Computed values

Calculations on ZnCdHfGeO6 (R3) with MACE-MPA-0+D3(BJ) (machine-learned potential) yield a volume of 11.2 Å³/atom. With DFT (PBEsol), we obtain for Sn3Si5 (P-43m) a volume of 25.0 Å³/atom. Calculations on Sn$_3$PbSe$_4$ (Pm-3m, cubic) with MACE-MPA-0 (machine-learned potential) yield a volume of 28.3 Å³/atom. Calculations on RuNi2Si3 (P-4m2) with DFT (r2SCAN) yield a volume of 13.3 Å³/atom. Calculations on Na$_4$MoWO$_8$ (F-43m, cubic) with LAK yield a volume of 13.2 Å³/atom. Calculations on CoNiSi$_4$ (P4/mmm, tetragonal) with MACE-MPA-0 (machine-learned potential) yield a volume of 13.1 Å³/atom. With PET-OMat-S (machine-learned potential), we obtain for NiZnGa4 (C2/m) a volume of 17.1 Å³/atom. With DFT (PBEsol), we obtain for CdPbSSe (R3m, rhombohedral) a volume of 23.9 Å³/atom.